DFT results

amorphous In-Ga-Zn oxide (In:Ga:Zn = 1:3:6), O atom (bonded to 1 In, 1 Ga and 2 Zn; 2.89 Å from the defect) at interstitial H (charge +1; as a hydroxyl; nearest metals Zn at 2.5 Å, Zn at 2.5 Å, In at 2.7 Å, Ga at 2.9 Å and Zn at 3.0 Å)
functional: r²SCAN
remark: not checked against measurements; a learned potential made the glass; the structure isn't a minimum in HSE06; without the cell's charged background, about 0.2 eV higher per unit of positive charge; with the core hole its sign may differ
O 1s binding energy shift in the initial-state approximation, relative to the O mean in the pristine film: 0.44 eV
initial-state contribution to the O 1s binding energy shift, referenced to the same atom with no defect present: 0.15 eV

near-interface Ge DB (three Ge back bonds) with extra F in Al2O3/Ge(001), interface 1 (Al2O3 on the upper Ge(001) face), 0.3 Å into the Ge
functional: HISS
remark: one site in one model; shallow levels aren't counted; a lower structure may be missing; the passivant also bonds to other atoms; includes a wider rearrangement of the stack
charge state of lowest formation energy over the whole Ge band gap: 0.00 e